{"compound": "Si(100)-(2×1) surface made up of H–Si–Si–OH dimers with all OH groups on one side of the row", "system": "band of the Si-H stretch of SiH bonded to three Si (one mode per cell) at the reacting site before the step O-H* + HfCl4 → O-HfCl3* + HCl, 1.2 nm² cell", "method": "rev-vdW-DF2", "mean length of the stretching bonds [Å]": 1.507}
{"compound": "α-cristobalite SiO2(101) surface with 4.9 NH2/nm²", "system": "band of the antisymmetric N-H stretch of weakly hydrogen-bonded NH2 bonded to Si (7 modes per cell) at the reacting site before the step N-H* + HfCl4 → N-HfCl3* + HCl, 1.6 nm² cell", "method": "GGA-PBEsol", "remark": "one of several forms of this termination", "mean length of the stretching bonds [Å]": 1.022}
{"compound": "β-Si3N4(0001) with NH2 and NH coverages of 6.0 and 6.0 nm⁻²", "system": "band of the Si-N stretch of NH2 bonded to Si (mixed with the motion of the slab's own bonds; 3 modes per cell) at the reacting site before the step N-H* + Hf(NEtMe)4 → N-Hf(NEtMe)3* + HNEtMe, 1.5 nm² cell", "method": "GGA-PBEsol", "mean length of the stretching bonds [Å]": 1.732}